Computed values

Si3Ge (P-4m2) doped with antimony to 7.5×10²⁰ cm⁻³ (6.25% of the germanium sites), ordered alloy, neutral dopants in a periodic supercell, undoped r2SCAN lattice parameters, without SOC; TASK on r2SCAN geometries (remark: the same calculation in HSE06 missed its lab check; the sampled k-points may miss some valleys); optical effective mass (undoped host with as many electrons in jellium): 0.432 m_e; unscreened plasma energy (undoped host with as many electrons in jellium): 1.55 eV
As-doped 4H-SiC (P6₃mc, 1.0×10²¹ cm⁻³, 2.08% of C sites substituted), periodic neutral impurity centers of 3m symmetry, hexagonal site with a first shell of 4 Si, pristine r2SCAN lattice vectors, non-SOC calculation; HSE06 on r2SCAN geometries (remark: this method missed its lab check; another form is close in energy, and other methods may prefer it); optical effective mass (undoped host with as many electrons in rigid bands): 0.421 m_e; unscreened plasma energy (undoped host with as many electrons in rigid bands): 1.82 eV
2H-WS2 (P63/mmc) with V on 12.5% of the W sites (2.3×10²¹ cm⁻³), bulk layered crystal, periodic array of neutral dopants, at the undoped r2SCAN+rVV10 lattice, no spin-orbit coupling; TASK on r2SCAN+rVV10 geometries (remark: the same calculation in HSE06 missed its lab check); optical effective mass (undoped host with as many holes in rigid bands): 0.829 m_e; unscreened plasma energy (undoped host with as many holes in rigid bands): 1.96 eV
2H-phase WS2 (P63/mmc) with 12.5% substitution of Nb for W (dopant density 2.3×10²¹ cm⁻³), bulk layered material, ordered neutral dopants, lattice constants fixed at pristine r2SCAN+rVV10 values, SOC neglected; r2SCAN on r2SCAN+rVV10 geometries (remark: the same calculation in HSE06 missed its lab check); optical effective mass (undoped host with as many holes in rigid bands): 0.852 m_e; unscreened plasma energy (undoped host with as many holes in rigid bands): 1.93 eV
2H-phase MoS2 (P63/mmc) with 6.25% substitution of As for S (dopant density 2.3×10²¹ cm⁻³), bulk layered material, ordered neutral dopants, lattice constants fixed at pristine r2SCAN+rVV10 values, SOC neglected; TASK on r2SCAN+rVV10 geometries (remark: the same calculation in HSE06 missed its lab check); optical effective mass (undoped host with as many holes in jellium): 0.946 m_e; unscreened plasma energy (undoped host with as many holes in jellium): 1.83 eV
3C-SiC (F-43m) with Bi on 0.926% of the C sites (4.5×10²⁰ cm⁻³), periodic array of neutral dopants, at the undoped r2SCAN lattice, no spin-orbit coupling; TASK on r2SCAN geometries (remark: the same calculation in HSE06 missed its lab check); optical effective mass (undoped host with as many electrons in rigid bands): 0.308 m_e; unscreened plasma energy (undoped host with as many electrons in rigid bands): 1.42 eV
P-doped 4H-SiC (P6₃mc, 1.3×10²¹ cm⁻³, 2.78% of C sites substituted), periodic neutral impurity centers of 3m symmetry, hexagonal site with a first shell of 4 Si, pristine r2SCAN lattice vectors, non-SOC calculation; r2SCAN meta-GGA (remark: the same calculation in HSE06 missed its lab check; another form is close in energy, and other methods may prefer it); optical effective mass (undoped host with as many electrons in rigid bands): 0.443 m_e; unscreened plasma energy (undoped host with as many electrons in rigid bands): 2.04 eV
2H-MoSe2 (P63/mmc) substitutionally doped with bromine to 5.0×10²⁰ cm⁻³ (1.56% of the selenium sites), bulk layered material, ordered neutral dopants, lattice constants fixed at pristine r2SCAN+rVV10 values, SOC neglected; LAK on r2SCAN+rVV10 geometries (remark: the same calculation in HSE06 missed its lab check; the sampled k-points may miss some valleys); optical effective mass (undoped host with as many electrons in jellium): 0.667 m_e; unscreened plasma energy (undoped host with as many electrons in jellium): 1.02 eV
P-4m2 Si3Ge doped with 1.5×10²¹ cm⁻³ In (4.17% of the Si sites), ordered alloy, periodic array of neutral dopants, site beside 2 Si and 2 Ge, at the undoped r2SCAN lattice, site symmetry mm2, no spin-orbit coupling; LAK on r2SCAN geometries (remark: the same calculation in HSE06 missed its lab check; another form is close in energy, and other methods may prefer it); optical effective mass (undoped host with as many holes in rigid bands): 0.389 m_e; unscreened plasma energy (undoped host with as many holes in rigid bands): 2.31 eV
SiGe (F-43m) with Ga on 3.7% of the Si sites (8.7×10²⁰ cm⁻³), ordered alloy, periodic array of neutral dopants, at the undoped r2SCAN lattice, no spin-orbit coupling; TASK on r2SCAN geometries (remark: the same calculation in HSE06 missed its lab check); optical effective mass (undoped host with as many holes in rigid bands): 0.301 m_e; unscreened plasma energy (undoped host with as many holes in rigid bands): 1.99 eV
2H-phase MoTe2 (P63/mmc) with 12.5% substitution of Ta for Mo (dopant density 1.6×10²¹ cm⁻³), bulk layered material, ordered neutral dopants, lattice constants fixed at pristine r2SCAN+rVV10 values, SOC neglected; LAK on r2SCAN+rVV10 geometries (remark: the same calculation in HSE06 missed its lab check; the sampled k-points may miss some valleys); optical effective mass (undoped host with as many holes in jellium): 1.41 m_e; unscreened plasma energy (undoped host with as many holes in jellium): 1.26 eV
2H-MoSe2 (P63/mmc) substitutionally doped with rhenium to 3.2×10²⁰ cm⁻³ (2% of the molybdenum sites), bulk layered material, ordered neutral dopants, lattice constants fixed at pristine r2SCAN+rVV10 values, SOC neglected; LAK on r2SCAN+rVV10 geometries (remark: the same calculation in HSE06 missed its lab check); optical effective mass (undoped host with as many electrons in rigid bands): 0.641 m_e; unscreened plasma energy (undoped host with as many electrons in rigid bands): 0.833 eV
F-43m SiGe host with thallium incorporated at 1.56% of the germanium lattice positions (3.7×10²⁰ cm⁻³), ordered alloy, neutral dopants in a periodic supercell, undoped r2SCAN lattice parameters, without SOC; TASK on r2SCAN geometries (remark: the same calculation in HSE06 missed its lab check); optical effective mass (undoped host with as many holes in rigid bands): 0.273 m_e; unscreened plasma energy (undoped host with as many holes in rigid bands): 1.36 eV
2H-phase MoSe2 (P63/mmc) with 6.25% substitution of P for Se (dopant density 2.0×10²¹ cm⁻³), bulk layered material, ordered neutral dopants, lattice constants fixed at pristine r2SCAN+rVV10 values, SOC neglected; LAK on r2SCAN+rVV10 geometries (remark: the same calculation in HSE06 missed its lab check); optical effective mass (undoped host with as many holes in rigid bands): 1.05 m_e; unscreened plasma energy (undoped host with as many holes in rigid bands): 1.63 eV
P-4m2 Si3Ge doped with 1.5×10²¹ cm⁻³ Bi (12.5% of the Ge sites), ordered alloy, neutral dopants in a periodic supercell, undoped r2SCAN lattice parameters, without SOC; TASK on r2SCAN geometries (remark: the same calculation in HSE06 missed its lab check; the sampled k-points may miss some valleys); optical effective mass (undoped host with as many electrons in jellium): 0.450 m_e; unscreened plasma energy (undoped host with as many electrons in jellium): 2.15 eV
3C-SiC (F-43m) with N on 3.7% of the C sites (1.8×10²¹ cm⁻³), periodic array of neutral dopants, at the undoped r2SCAN lattice, no spin-orbit coupling; HSE06 on r2SCAN geometries (remark: this method missed its lab check); optical effective mass (undoped host with as many electrons in rigid bands): 0.371 m_e; unscreened plasma energy (undoped host with as many electrons in rigid bands): 2.58 eV